First-principles data

Task: estimate the HISS result for La$_{4}$Zn$_{4}$Al$_{3}$In in Pm, #6.
Answer: density of states within about 0.4 eV of the Fermi energy 0.413 states/eV per atom

Task: estimate the PBEsol result for CaCoRuGe2 in C2 (remark: doubtful: the average over energy may be far from the value at the Fermi level itself, and can even change the other way).
Answer: density of states within about 0.4 eV of the Fermi energy 0.593 states/eV per atom